First-principles data

Crystal & Space group & Functional & Remark & Result \\
\hline
SnSi3C2Ge2 & Amm2 & PET-OMat-S (machine-learned potential) & without LO-TO splitting & highest phonon wavenumber at q = 0 (without LO–TO splitting) 728 1/cm \\
intermetallic Ag$_{2}$In & P6$_{3}$/mmc & LAK & - & electronic density of states near the Fermi level (within about 0.2 eV) 0.206 states/eV per atom \\